DFT results

| Formula | Symmetry | System | Method | Remark | Result |
|---|---|---|---|---|---|
| Pb$_2$TlRbCl$_6$ | R3 | - | r2SCAN | without LO-TO splitting | highest phonon wavenumber at q = 0 (without LO–TO splitting) 240 cm⁻¹ |
| Sc$_2$SiGeO$_7$ | Cm | - | PBEsol | - | electron effective mass 2.21 m_0 |
| CuAuNi$_2$ | P4/mmm | - | EAM (force field) | - | V/N 12.6 Å³/atom |
| ZnCuLa$_2$Si$_2$ | P$\bar{6}$m2 | - | PBEsol | - | elastic modulus C$_{33}$ 105.0 GPa; elastic modulus C$_{44}$ 49.17 GPa; unscreened plasma energy averaged over polarisation directions 2.698 eV; intraband plasma frequency ω$_p$ (E ∥ ab) 3.147 eV; direction-averaged resistivity scaling figure of merit (ρ$_{0λ}$) 17.47 10⁻¹⁶ Ω m²; resistivity–mean free path product in the basal plane 13.46 10⁻¹⁶ Ω m² |
| Mg$_2$BaO$_3$ | Immm | external pressure of 4 GPa | r2SCAN | - | calculated energy gap 3.74 eV |
| Ti$_4$S$_5$O | C2 | - | r2SCAN | - | K$_0$ 86 GPa |
| Ge$_4$Si$_3$C | Pm | -3.6% equibiaxial strain in (100) | HSE06 | - | V/N 17.6 Å³/atom |
| Ga3AlPSb3 | Cm | +2% biaxial strain in the (010) plane, other dimensions held | B1WC | - | calculated smallest valence-to-conduction band gap at the same k-point 0.586 eV |